Calculated properties

r²SCAN gives a neutral O self-interstitial (O_i) in monoclinic NbTaY2O8 (space group C2, monoclinic) (pure-element reservoirs, 24-atom supercell) a formation energy E_f of 1.51 eV.
LDA predicts that hexagonal WS2 (space group P6_3/mmc, hexagonal) has an average electron effective mass of 0.48 m_0.
LDA gives the (110) facet of CsCl-type AuMg (9.2 Å slab) an electron work function of 4.05 eV.
HSE03 gives K3NaTeSO8 (space group P3m1) (remark: doubtful: it includes the strain energy of another functional's geometry) an enthalpy of mixing ΔH_mix from the P-3m1 end members K3NaS2O8 and K3NaTe2O8 of 19.68 meV/atom.